| crystal | space group | case | functional | remark | density of states N(E) averaged over approximately EF ± 0.4 eV [states/eV per atom] |
|---|---|---|---|---|---|
| intermetallic Hf4Mn | I4/m, tetragonal | neutral hafnium antisite on the manganese site, supercell of 25 atoms | r²SCAN | - | 0.926 |
| Sc3Ru2Pt | P-3m1 | neutral Sc vacancy (next to 4 Pt and 4 Ru), 36-atom cell | r²SCAN | - | 0.480 |
| CaAuZn2Ge (calcium gold zinc germanide) | I4mm, tetragonal | - | MGGAC | - | 0.290 |
| Ba4Au5Ge3 | Cm | - | r²SCAN+SOC | - | 0.359 |
| TaRu3B (tantalum ruthenium boride) | Pm-3m, cubic | substitutional tungsten impurity at the tantalum site, 1-in-8 replacement | HSE06 | - | 0.213 |
| Pt2PdSi4 | R-3m | neutral N interstitial, 28-atom cell | HSE06 | - | 0.258 |
| TaNbMo2P4 (tantalum niobium molybdenum phosphide) | P3m1, trigonal | substitutional chlorine impurity at the phosphorus site (site 3 of 8), dopant: Cl, 4.17% | r²SCAN | - | 0.445 |
| intermetallic Sr2PdNi3Sn4 | P-4m2, tetragonal | neutral native tin interstitial, supercell of 30 atoms | optB88-vdW | - | 0.554 |
| intermetallic SrCa2Zn9 | R-3m, rhombohedral | - | SG4 | - | 0.411 |
| intermetallic Ag3In4Sn | P3m1, trigonal | neutral interstitial nitrogen atom, supercell of 32 atoms | SOGGA11 | doubtful | 0.378 |
| Ti3Cu4Si2 (titanium copper silicide) | P-62m, hexagonal | neutral titanium-site vacancy, supercell of 27 atoms | r²SCAN | - | 0.530 |
| Hf5CuSb3 | P63/mcm | Bi substituting for Sb, 1 in 12 | BEEF-vdW | - | 0.572 |